Computed values

crystal	symmetry	system	method	remark	result
β-silicon nitride	-	nitrogen-site phosphorus, Wyckoff letter h, multiplicity 6, 3-fold coordinated by Si, mean bond length 1.74 Å	r2SCAN with HSE06 band edges	a further charge may be stable	lowest stable charge -2 e
AlMe2Cl adsorbed on amorphous HfO2 with 6.7 F per nm²	-	molecular adsorbate, areal density 0.84 nm⁻²	RPBE-D3//r2SCAN+rVV10	not checked against measurements; one small patch, and a learned potential made the glass; counts from the monomer, though the vapour can be largely dimers; the surface is metastable, as it has a lower form	adsorption energy (negative if bound) -1.61 eV
α-alumina	-	oxygen-site selenium, net spin moment: 1 μB for charge +3, 0 μB for charge +2, metastable defect configuration for charge +3	r2SCAN	one charge is never the lowest (negative U)	mass-weighted displacement ΔQ between the charge states (+3/+2) 2.23 amu^½ Å; largest displacement of an atom between the charge states (+3/+2) 0.18 Å
transition state of the gas-phase reaction Hf(CH3O)3Cp + Si(NH2)4 → Hf(CH3O)3(NH2) + Si(NH2)3(cyclo[CHCHCHCHCH])	-	singlet path, step 1 of 2; second reactant: a molecular model of an amino group; surface modeled: silicon nitride	ωB97X-D3(BJ)	another of the model's groups binds in the highest saddle, which may lie too low	Si-C distance (bond that the reaction forms) 2.43 Å; Si-C Mayer bond order (bond that the reaction forms) 0.37
copper	Fm-3m	tensile axis ∥ [100], all other σ_ij = 0	PBEsol	past the first instability in r2SCAN	true tensile stress (at 10% tensile strain) 11.0 GPa; true tensile stress (at 12.5% tensile strain) 14.0 GPa; true tensile stress (at 15% tensile strain) 16.9 GPa; true tensile stress (at 17.5% tensile strain) 19.5 GPa; true tensile stress (at 20% tensile strain) 21.9 GPa; true tensile stress (at 22.5% tensile strain) 24.0 GPa
otherwise H-passivated Si(001)-2×1 surface with rebonded SB steps	-	reaction SiHCl3(g) → SiCl3* + H* (dissociative adsorption) at the two atoms of the upper terrace's last dimer (bare Si and bare Si), surface supercell of 4.73 nm²	HSE06-D3(BJ)//r2SCAN+rVV10 with a ωB97M-V cluster correction	r2SCAN+rVV10 missed its lab check on barriers	transition-state energy (relative to the separated reactants) 0.00 eV; reverse barrier 2.59 eV
the gas-phase dissociative ionization e⁻ + Rh(hfac) → Rh + hfac⁺ (rearranged) + 2 e⁻	-	hfac: hexafluoroacetylacetonato	B2GP-PLYP-D3(BJ)//ωB97X-D3(BJ)	not checked against measurements; a ground state's spin is unsure; an atom's spin-orbit lowering may be too small	thermochemical threshold energy at 0 K 13.84 eV
transfer of one fluorine atom from adsorbed MoF3 to the Mo/N-terminated β-Mo2N(001) surface to leave adsorbed MoF2	-	-	rev-vdW-DF2	this method missed its lab check	activation barrier from the adsorbed reactant 0.50 eV
reactant-side complex (gas-phase silylation, CuI + Si2H6 → Cu(SiH3) + SiH3I)	-	calculated as a singlet	ωB97X-D3(BJ)	-	Cu-I distance (bond that the reaction breaks) 2.38 Å; Cu-I Mayer bond order (bond that the reaction breaks) 1.06; Si-Si distance (bond that the reaction breaks) 2.35 Å; Si-Si Mayer bond order (bond that the reaction breaks) 0.88; Cu-Si distance (bond that the reaction forms) 2.41 Å; Cu-Si Mayer bond order (bond that the reaction forms) 0.47
adsorbate-free CoSi2(111) cut to expose an intact Si-Co-Si sandwich layer	-	C atom (in CO; bonded to O, and to Co of the surface) of reacted Mo(CO)6 (split into C5MoO5 (on Co and Si) and CO (on Co)), θ = 0.91 nm⁻²	PBEsol ΔSCF on r2SCAN+rVV10 geometries	its lab check passed, but had no case like this; other products may be lower	core-level C 1s binding energy (from the Fermi level, calibrated to one measured line) 286.04 eV
single gas-phase pair of neutral N and Si atoms	-	lowest potential curve found, separated-atom asymptote set to zero	scalar-relativistic MP2	not checked against measurements	interaction energy (0.4 Å apart) 506.5 eV; interaction energy (0.45 Å apart) 365.9 eV; interaction energy (0.5 Å apart) 270.7 eV; interaction energy (0.6 Å apart) 158.3 eV; interaction energy (0.7 Å apart) 99.63 eV; interaction energy (0.8 Å apart) 64.56 eV
BaPd4B	Pnma	r2SCAN structure, axes b < a < c	r2SCAN with spin–orbit coupling + Boltzmann transport with a constant mean free path	the same calculation in r2SCAN missed its lab check; the mean Hall coefficient's sign depends on the scattering that is assumed; so anisotropic that a polycrystal's value can lie far from the mean	ordinary weak-field Hall coefficient at 295 K (negative if electron-like) (field along a) 14.5 ×10⁻¹⁰ m³/C; ordinary weak-field Hall coefficient at 295 K (negative if electron-like) (field along b) -4.23 ×10⁻¹⁰ m³/C; ordinary weak-field Hall coefficient at 295 K (negative if electron-like) (field along c) -8.71 ×10⁻¹⁰ m³/C; ordinary weak-field Hall coefficient at 295 K (negative if electron-like) (averaged over directions) 0.503 ×10⁻¹⁰ m³/C
the reaction Ir(CH2CHCHCH2)(Cp)* + O* → Ir(CH2CHCHCH2)* + cyclo[CH(O)CHCHCHCH]* on Ir(211)	-	-	harmonic transition-state theory on r2SCAN+rVV10//rev-vdW-DF2	the same calculation in rev-vdW-DF2 missed its lab check on barriers; the barrier may be far too high, as the path may not begin at the reactant's lowest pose; DFT didn't follow the whole path	log10 of the forward rate constant in s⁻¹ (200 °C, per site at unit coverages) -26.1; log10 of the forward rate constant in s⁻¹ (300 °C, per site at unit coverages) -19.3; log10 of the forward rate constant in s⁻¹ (400 °C, per site at unit coverages) -14.6; log10 of the backward rate constant in s⁻¹ (300 °C, per site at unit coverages) -27.3
a layer of atomic F on the Si-terminated tetragonal MoSi2(112) surface	-	4.8 F atoms/nm²	RPBE on rescaled rev-vdW-DF2 geometries	the same calculation in rev-vdW-DF2 missed its lab check on pure metals	mean adsorption energy per F atom (F taken from gaseous HF minus ½ H2, negative if exothermic) -1.43 eV
one layer of pseudomorphic W on Ru(0001)	-	-	r2SCAN+rVV10	the added element's arrangement is assumed	work function 5.53 eV
the reaction Ti(C6H6)2(g) + 2 SiH2Cl2(g) → TiSi2(s) + 2 C6H6(g) + 4 HCl(g)	-	-	r2SCAN+rVV10//rev-vdW-DF2	this method missed its lab check, putting depositions too far uphill	electronic reaction energy 1.52 eV; reaction free energy with each gas at 1 bar (200 °C) -0.28 eV; reaction free energy with each gas at 1 bar (300 °C) -0.65 eV; reaction free energy with each gas at 1 bar (400 °C) -1.01 eV
gaseous MoOF3⁻	-	triplet, anion of: trifluorooxomolybdenum	ωB97X-D3(BJ)	-	Mo-O distance 1.689 Å; Mo-F distance (center to ligand) 1.959 Å; smallest F-Mo-F angle 89 degrees; largest F-Mo-F angle 127 degrees; smallest F-Mo-O angle 112 degrees; largest F-Mo-O angle 125 degrees
gas-phase dissociative electron attachment e⁻ + AlMe3 → AlMe2⁻ + CH3	-	-	CCSD(T)//ωB97X-D3(BJ)	not checked against measurements	thermochemical threshold energy at 0 K 2.55 eV
Cl-loss channel forming GeI3⁻ in DEA to gaseous GeClI3	-	-	r2SCAN-D4//ωB97X-D3(BJ)	not checked against measurements	thermochemical threshold energy at 0 K -0.25 eV
amorphous InGaZnO4 of low density (5.53 g/cm³)	-	Zn atom (bonded to 4 O; 2.48 Å from the defect) at an O vacancy holding one H (charge +1; as H on metal; the missing O was bonded to 1 Ga and 2 Zn; nearest metals Zn at 2.1 Å, Ga at 2.2 Å, Zn at 2.5 Å, Zn at 3.3 Å and Ga at 3.8 Å)	LAK on r2SCAN geometries	such values missed their lab check; a learned potential made the glass; includes a lasting rearrangement of the glass	quadrupole coupling C_Q of ⁶⁷Zn -26.2 MHz
a-SiO2 (4.1 Si-CH3/nm²)	-	etch step (*O)2Si(CH3)2 + HF(g) + H2O(g) → (*O)2SiF(CH3) + CH4(g) + H2O(g) (HF replacing CH3, with H2O as the proton's relay), cleavage of the 1.85 Å bond of the Si initially coordinated by O at 1.64 and 1.65 Å and C at 1.84 and 1.85 Å, cell area 1.45 nm²	rev-vdW-DF2//r2SCAN+rVV10	not checked against measurements; may include the release of crowding strain; one patch of a glass that a learned potential made; one site of one small amorphous model	reaction energy (from the separated reactants to the separated products) -1.52 eV; reaction energy (from the separated reactants to the adsorbed products, before desorption) -1.97 eV
reaction [Co(H2O)6]²⁺ + C2H6O2 ⇌ [Co(C2H6O2)(H2O)4]²⁺ + 2 H2O in aqueous solution	-	ligand, in any protonation state: ethylene glycol	ωB97M-V/SMD//B3LYP-D4 with 12 explicit outer waters	this method missed its lab check; the method's mean absolute error on like measurements is 1.8 log units; a structure keeps a stray imaginary mode	log10 of the binding constant at 25 °C 0.6; standard Gibbs energy of reaction at 25 °C -3.6 kJ/mol
zinc-blende indium phosphide	-	phosphorus-site oxygen, charge 0, spin 1/2, about Td symmetry, nucleus: P with 4 In at 2.56 Å, 10.22 Å from the atom with the most spin, mean of 4 alike	DD-PBE0 on HSE06 geometries	the isotropic part lacks core polarization	isotropic ³¹P hyperfine coupling a 4.36 MHz; axial ³¹P hyperfine coupling b (A∥ = a + 2b) 0.08 MHz
precursor complex for gas-phase conversion of WF6 and SiH(NH2)3 into WHF5 and SiF(NH2)3	-	singlet; second reactant: a molecular model of a hydride on nitride; surface modeled: silicon nitride	r2SCAN-D4//ωB97X-D3(BJ)	not checked against measurements	enthalpy at 298 K relative to the separated reactants -41.5 kJ/mol
a-Ta2O5 with a surface OH coverage of 4.7 per nm²	-	reaction Mo(NMe2)4 → Mo(NMe2)3* + NMe2* (with one of the surface's OH2 pulled off it and onto the Mo in the product's settled form; Mo(NMe2)4 = tetrakis(dimethylamido)molybdenum), supercell area of 1.27 nm²	r2SCAN+rVV10	not checked against measurements; one patch of a glass that a learned potential made; the slab has a lower form	reaction energy (from the separated reactants to the adsorbed products, with the surface annealed) -1.51 eV
the aqueous cleavage of the Si-O bond of Si(OH)3-OSi(OH)3 (a cluster model of SiO2) by F⁻ with NH4⁺	-	3 further explicit waters, etchant at 1 mol/L, its parts already together, associative path	PBE0-D3(BJ)/SMD//B3LYP-D4	this method missed its lab check	Gibbs energy of the reactant complex relative to the separated reactants (25 °C) -9.2 kJ/mol; Gibbs energy of the first transition state relative to the separated reactants (Si-F forms, 25 °C) 29.3 kJ/mol; Gibbs energy of the intermediate relative to the separated reactants (adduct, 25 °C) 11.6 kJ/mol; Gibbs energy of the second transition state relative to the separated reactants (Si-O breaks, 25 °C) 48.0 kJ/mol; Gibbs energy of the product complex relative to the separated reactants (25 °C) 13.2 kJ/mol
gaseous BCl3(OH2)	-	name: aquatrichloroboron	binary-encounter-Bethe (BEB) theory on Hartree-Fock orbitals with an ωB97M-V threshold	not checked against measurements	total electron-impact ionization cross section at 100 eV 12.8 Å²; total electron-impact ionization cross section at 200 eV 10.0 Å²; total electron-impact ionization cross section at 500 eV 5.85 Å²; total electron-impact ionization cross section at 1000 eV 3.53 Å²
a free-standing (100) film of 8 cation layers cut from tetragonal (P42/nmc) ZrO2	-	indexed on a 3.6 × 3.6 × 5.2 Å cell, 1×2 cell, bare	PBEsol on r2SCAN+rVV10 geometries	not checked against measurements; it may have no barrier to the lower form; only metastable	surface energy (mean of both faces) 1.46 J/m2; energy relative to the bulk monoclinic (P21/c) phase 506.1 meV per cation; magnitude of the difference between its faces' vacuum levels 0.39 eV
amorphous InZnO_x (In/Zn = 1/5)	-	Zn atom (bonded to 4 O; 2.36 Å from the defect) at interstitial H (charge -1; as H on metal; nearest metals Zn at 1.6 Å, Zn at 1.9 Å, Zn at 2.4 Å, Zn at 2.4 Å and Zn at 2.9 Å)	r2SCAN	such values missed their lab check; a learned potential made the glass; usually not the lowest form at this charge	quadrupole coupling C_Q of ⁶⁷Zn 23.6 MHz; field-gradient asymmetry η 0.38
elementary step Hf(NH3)Cl2* → Hf(NH2)Cl2* + H* at the Hf/N-terminated (100) surface of HfN	-	-	rev-vdW-DF2	this method missed its lab check; the program warned about an electronic state; the barrier may be too low, as DFT didn't follow the whole path	activation barrier from the adsorbed reactant 0.63 eV
reaction IrOF3(g) → IrF3(g) + O(g)	-	-	CCSD(T)//ωB97X-D3(BJ)	not checked against measurements; some of this molecule's thresholds have a large triples correction	bond dissociation energy at 0 K 4.12 eV
cubic diamond (carbon)	-	defect pair of an interstitial hydrogen atom and arsenic on a lattice site, lowest-energy configuration for each charge state	HSE06	the pair may not be bound	transition level above valence band (+1/0) 2.42 eV; pressure coefficient of the transition level's height above the valence band (+1/0) -11 meV/GPa; pressure coefficient of the transition level's depth below the conduction band (+1/0) 17 meV/GPa